Simulation summary

Compound; Symmetry; Method; Result
BiIn2TaO8; Cmmm, #65; DFT-r2SCAN; "average on-site force constant of Bi 428 N/m; average on-site force constant of In 267 N/m; average on-site force constant of Ta 383 N/m; average on-site force constant of O 199 N/m"
Hg3Se2Cl2; I213, #199; r²SCAN+rVV10; "average on-site force constant of Hg 99 N/m; average on-site force constant of Se 135 N/m; average on-site force constant of Cl 33 N/m"
BaP3; P21/c, #14; r²SCAN+rVV10; "average on-site force constant of Ba 59 N/m; average on-site force constant of P 165 N/m"
AgGaCr4S8; F-43m, #216; DFT-r2SCAN; "average on-site force constant of Ag 84 N/m; average on-site force constant of Ga 147 N/m; average on-site force constant of Cr 191 N/m; average on-site force constant of S 157 N/m"
BaIrSbO6; P312, #149; DFT-r2SCAN; "average on-site force constant of Ba 75 N/m; average on-site force constant of Ir 694 N/m; average on-site force constant of Sb 509 N/m; average on-site force constant of O 213 N/m"
rhombohedral perovskite LaCrO3; -; r²SCAN+U; "average on-site force constant of La 174 N/m; average on-site force constant of Cr 379 N/m; average on-site force constant of O 188 N/m"
Ba3AlSb3; Cmce, #64; r²SCAN+rVV10; "average on-site force constant of Ba 52 N/m; average on-site force constant of Al 110 N/m; average on-site force constant of Sb 76 N/m"
Ca3GaN3; Cmcm, #63; DFT-r2SCAN; "average on-site force constant of Ca 125 N/m; average on-site force constant of Ga 260 N/m; average on-site force constant of N 164 N/m"
CdRhF6; R-3, #148; DFT-r2SCAN; "average on-site force constant of Cd 144 N/m; average on-site force constant of Rh 746 N/m; average on-site force constant of F 127 N/m"
GaAsSeS3; P1, #1; r²SCAN+rVV10; "average on-site force constant of Ga 175 N/m; average on-site force constant of As 292 N/m; average on-site force constant of Se 128 N/m; average on-site force constant of S 140 N/m"
RbGaPH; P3m1, #156; DFT-r2SCAN; "average on-site force constant of Rb 36 N/m; average on-site force constant of Ga 168 N/m; average on-site force constant of P 146 N/m; average on-site force constant of H 75 N/m"
orthorhombic CoTe2; Pnnm; DFT-r2SCAN; "average on-site force constant of Co 120 N/m; average on-site force constant of Te 117 N/m"
Rb2Sr2(CO3)3; I213, #199; DFT-r2SCAN; "average on-site force constant of Rb 43 N/m; average on-site force constant of Sr 112 N/m; average on-site force constant of C 891 N/m; average on-site force constant of O 374 N/m"
YWN3; R3c, #161; DFT-r2SCAN; "average on-site force constant of Y 156 N/m; average on-site force constant of W 516 N/m; average on-site force constant of N 257 N/m"
FeNi5; Cmmm, #65; DFT-r2SCAN; "average on-site force constant of Fe 165 N/m; average on-site force constant of Ni 164 N/m"
Dy3GaS6; Cmc21, #36; DFT-r2SCAN; "average on-site force constant of Dy 133 N/m; average on-site force constant of Ga 182 N/m; average on-site force constant of S 124 N/m"